DFT results

- scheelite CaWO4(101) covered by tetragonal TaO2(100): r²SCAN+rVV10 with HSE06 band edges (remark: this method failed a lab check: a barrier's change between two metals on one substrate) n-type Schottky barrier height 0.703 eV, p-type Schottky barrier height 4.88 eV
- orthorhombic Sn2S3(101) covered by orthorhombic PtGe(101): r²SCAN+rVV10 with HSE06 band edges (remark: this method failed a lab check: a barrier's change between two metals on one substrate) n-type Schottky barrier height 0.445 eV, p-type Schottky barrier height 0.779 eV
- tetragonal Sr3SiO5(100) covered by cubic Ni3Ge(100): r²SCAN+rVV10 with HSE06 band edges (remark: this method failed a lab check: a barrier's change between two metals on one substrate) n-type Schottky barrier height 3.30 eV, p-type Schottky barrier height 2.31 eV
- rhombohedral SrNiF6(11-20) covered by tetragonal Sn(100): r²SCAN+rVV10 with HSE06 band edges (remark: this method failed a lab check: a barrier's change between two metals on one substrate) n-type Schottky barrier height 0.523 eV, p-type Schottky barrier height 3.31 eV
- Fm-3m TiN(100) on R3m InSe(0001), fit 2: r²SCAN+rVV10 with HSE06 band edges (remark: this method failed a lab check: a barrier's change between two metals on one substrate) n-type Schottky barrier height -0.444 eV, p-type Schottky barrier height 1.57 eV
- orthorhombic MoO3(100) covered by cubic ErSb(100): r²SCAN+rVV10 with HSE06 band edges (remark: this method failed a lab check: a barrier's change between two metals on one substrate; 4f levels left out) n-type Schottky barrier height 0.276 eV, p-type Schottky barrier height 2.93 eV
- 1L-MoSSe (Se side down) contacted by Ca2N: r²SCAN+rVV10 with HSE06 band edges (remark: this method failed a lab check: a barrier's change between two contacts, against spectra) n-type Schottky barrier height 0.415 eV, p-type Schottky barrier height 1.53 eV
- enargite Cu3AsS4(010) covered by face-centered cubic Ag(110): r²SCAN+rVV10 with HSE06 band edges (remark: this method failed a lab check: a barrier's change between two metals on one substrate) n-type Schottky barrier height 0.444 eV, p-type Schottky barrier height 0.525 eV
- Fm-3m Pt(110) on I-42d AgGaS2(101): r²SCAN+rVV10 with HSE06 band edges (remark: this method failed a lab check: a barrier's change between two metals on one substrate) n-type Schottky barrier height 1.31 eV, p-type Schottky barrier height 0.963 eV
- tetragonal CaMoO4(101) covered by hexagonal TaB2(0001): r²SCAN+rVV10 with HSE06 band edges (remark: this method failed a lab check: a barrier's change between two metals on one substrate) n-type Schottky barrier height 0.436 eV, p-type Schottky barrier height 4.38 eV
- λ-LaBO3(101) covered by hexagonal Cd(0001): r²SCAN+rVV10 with HSE06 band edges (remark: this method failed a lab check: a barrier's change between two metals on one substrate) n-type Schottky barrier height 2.81 eV, p-type Schottky barrier height 3.93 eV
- a-B0.9La0.1O1.5 on a GaN substrate: r²SCAN with hybrid band edges (remark: a learned potential made the glass; this method failed a lab check: barrier for electrons) conduction band offset ΔEc (positive if lower in GaN) 3.93 eV
- cubic ScNiBi(110) covered by fcc Cu(110): r²SCAN+rVV10 with HSE06 band edges (remark: this method failed a lab check: a barrier's change between two metals on one substrate) n-type Schottky barrier height 0.315 eV, p-type Schottky barrier height -0.111 eV
- Be/ZnTe(110): r²SCAN with HSE06 band edges (remark: this method failed a lab check: a barrier's change between two contacts on one III–V crystal; this method failed a lab check: a barrier's change between two nitrides or other such compounds on Si or Ge) n-type Schottky barrier height 0.738 eV, p-type Schottky barrier height 1.22 eV
- orthorhombic GeSe(001) covered by rhombohedral Bi3Se4(0001): r²SCAN+rVV10 with HSE06 band edges (remark: this method failed a lab check: a barrier's change between two metals on one substrate) n-type Schottky barrier height 0.911 eV, p-type Schottky barrier height 0.421 eV
- cubic InAs(111)A covered by hexagonal Y5Ge3(0001): r²SCAN+rVV10 with HSE06 band edges (remark: this method failed a lab check: a barrier's change between two metals on one substrate) n-type Schottky barrier height -0.311 eV, p-type Schottky barrier height 0.602 eV
- Sb(0001) on Li2O(111) (antifluorite structure): r²SCAN+rVV10 with HSE06 band edges n-type Schottky barrier height 5.38 eV
- orthorhombic BaB2Se6(001) covered by bcc Nb(110): r²SCAN+rVV10 with HSE06 band edges (remark: this method failed a lab check: a barrier's change between two metals on one substrate) n-type Schottky barrier height 0.636 eV, p-type Schottky barrier height 1.95 eV
- trigonal CaMg2Bi2(0001) covered by fcc Rh(111): r²SCAN+rVV10 with HSE06 band edges (remark: this method failed a lab check: a barrier's change between two metals on one substrate) n-type Schottky barrier height 0.337 eV
- Cd(0001)/Sr-terminated SrHfO3(101) stack: r²SCAN+rVV10 with HSE06 band edges n-type Schottky barrier height 2.75 eV
- P63/mcm Zr5Al3C(0001) on I222 Ag2BaSnS4(010), fit 2: r²SCAN+rVV10 with HSE06 band edges (remark: this method failed a lab check: a barrier's change between two metals on one substrate) n-type Schottky barrier height 0.704 eV, p-type Schottky barrier height 0.617 eV
- cubic Cu3TaSe4(110) covered by α-Al(110), lattice match 2: r²SCAN+rVV10 with HSE06 band edges (remark: this method failed a lab check: a barrier's change between two metals on one substrate) n-type Schottky barrier height 1.19 eV, p-type Schottky barrier height 1.21 eV
- orthorhombic antiperovskite Ca3AsN(100) covered by face-centered cubic Ag(110): r²SCAN+rVV10 with HSE06 band edges (remark: this method failed a lab check: a barrier's change between two metals on one substrate) n-type Schottky barrier height 1.19 eV, p-type Schottky barrier height 0.440 eV
- rhombohedral KLuS2(10-14) covered by tetragonal TiAl(001), lattice match 3: r²SCAN+rVV10 with HSE06 band edges (remark: this method failed a lab check: a barrier's change between two metals on one substrate) n-type Schottky barrier height 0.515 eV, p-type Schottky barrier height 2.77 eV